Calculated properties

compound & space group & method & remark & formation energy referenced to the P-3m1 phases of Y2ZrC3 and Y2HfC3 [meV per atom] \\
\hline
Y4HfZrC6 & C2/m & OFR2 & doubtful: it includes the strain energy of another functional's geometry & 0.567 \\